Calculated properties

Within r2SCAN+rVV10 with HSE06 band edges, the Cu2GeTe3 (010)/GaAs (100) interface (remark: this method failed a lab check: a barrier's change between two metals on one substrate) is found to have an electron barrier height of 0.767 eV and a hole barrier height of 0.539 eV.